Computed values

Crystal, Symmetry, Case, Functional, Remark, Result
cubic ScZrIrAg, F-43m, "neutral Zr_Ag, relative to the pure elements, supercell of 32 atoms", optB86b-vdW, doubtful: it includes the strain energy of another functional's geometry, energy of formation 0.48 eV
rhombohedral GaAl5Sb6, R3, "Cd_Ga, substituted fraction x = 1/4", DFT (r2SCAN), -, cell length a 7.546 Å; cell parameter along the c axis 21.57 Å; average of the 4 shortest interatomic distances from the doping site 2.780 Å; ΔV/V (per-atom volumes) 0.630 %
CuBi4Te7, P-3m1, -, HSE12s, -, DOS near EF (about ±0.4 eV) 0.380 states/eV per atom
trigonal NbW2, P-3m1, "neutral V_W (next to 3 Nb and 5 W), supercell size: 36 atoms, chemical potential limit: Nb-rich", DFT (PBEsol), -, energy of formation 4.15 eV